Calculated properties

Within PBEsol, MnAgGa intermetallic (P6₃/mmc) is found to have a crystallographic density Dx of 8.546 g/cm³, a mean nearest-neighbour distance of 2.593 Å, an a of 4.366 Å, a c of 5.473 Å and an average nearest-neighbor distance at the 11-coordinate Ag site of 2.750 Å.
Within r2SCAN, Mn₃Ni intermetallic (Pm3̄m) (remark: doubtful: a missing or small moment may come from starting with too little spin, or none) is found to have a crystallographic density Dx of 8.961 g/cm³, a mean nearest-neighbour distance of 2.446 Å and an average nearest-neighbor distance at the 12-coordinate Ni site of 2.446 Å.
NaAg3ZrSe4 (P-43m) was studied in r2SCAN, where its crystallographic density Dx equals 4.970 g/cm³, its mean nearest-neighbour distance equals 2.639 Å, its a equals 6.315 Å and its average nearest-neighbor distance at the 4-coordinate Zr site equals 2.559 Å.
ZnSr₃N₂O (P4/mmm) was studied in r2SCAN, where its crystallographic density Dx equals 4.773 g/cm³, its a equals 3.807 Å and its average distance from the Sr site to its first coordination shell equals 2.659 Å.
Cu₃Ge (copper germanide) (Pm3̄m) was studied in r2SCAN, where its crystallographic density Dx equals 8.826 g/cm³, its mean nearest-neighbour distance equals 2.597 Å, its a equals 3.672 Å and its average distance from the Cu site to its first coordination shell equals 2.653 Å.
Within r2SCAN, VSc₂PO₈ (I4̄m2) is found to have a crystallographic density Dx of 3.710 g/cm³, a mean nearest-neighbour distance of 1.711 Å, an a of 6.710 Å, a c of 5.960 Å, a mean bond length at the V site for 4-fold coordination of 1.700 Å and a mean bond length at the P site for 4-fold coordination of 1.541 Å.
Within r2SCAN, SnCdAsSb (R3m) is found to have a crystallographic density Dx of 5.608 g/cm³, a mean nearest-neighbour distance of 2.663 Å, an a of 4.476 Å, a c of 21.90 Å and an average nearest-neighbor distance at the 4-coordinate Cd site of 2.718 Å.
Hg₆SSe₅ (P3m1) was studied in r2SCAN, where its crystallographic density Dx equals 7.784 g/cm³, its mean nearest-neighbour distance equals 2.649 Å, its a equals 4.340 Å, its c equals 21.32 Å and its average nearest-neighbor distance at the 4-coordinate Hg site equals 2.661 Å.
K₆OTe₂ (Fm3̄m) was studied in r2SCAN, where its crystallographic density Dx equals 2.760 g/cm³, its mean nearest-neighbour distance equals 2.778 Å, its a equals 10.68 Å and its average distance from the K site to its first coordination shell equals 2.492 Å.
Within r2SCAN, BaMgAg intermetallic (P4/nmm) is found to have a crystallographic density Dx of 4.678 g/cm³, a mean nearest-neighbour distance of 3.106 Å, an a of 4.718 Å, a c of 8.597 Å and an average nearest-neighbor distance at the 4-coordinate Ag site of 2.884 Å.
calcium magnesium indium oxide (CaMgIn₄O₈) (Pm) was studied in r2SCAN, where its crystallographic density Dx equals 5.567 g/cm³, its mean nearest-neighbour distance equals 2.095 Å, its a equals 6.430 Å, its b lattice parameter equals 4.239 Å, its lattice angle β of the conventional cell equals 90.52 degrees and its mean bond length at the Mg site for 5-fold coordination equals 2.300 Å.
Co₂FeAl intermetallic (Fm3̄m) (-1% (001) biaxial strain) was studied in r2SCAN, where its crystallographic density Dx equals 7.427 g/cm³, its mean nearest-neighbour distance equals 2.443 Å, its shortest bond length from Al to its first coordination sphere equals 2.443 Å, its maximum first-shell bond length around aluminum equals 2.443 Å and its out-of-plane strain ε⊥ for the (001) orientation equals 1.058 %.